Compound  Case  Theory  Remark  Bader partial charge on the magnesium atom [e]  Summed ligand Bader charge [e]  Outward movement of the Mg atom [Å]  Shortest magnesium–surface bond length [Å]  no. of Mg-surface bonds left
bare (100) facet of MgO  top Mg atom (originally bonded to 5 O) carrying 2 Cl and 1 NMe3 (the surface has 2 H on its O atoms), A = 1.41 nm² per surface cell  r²SCAN+rVV10  a state may be metastable  1.74  -1.72  1.41  2.06  2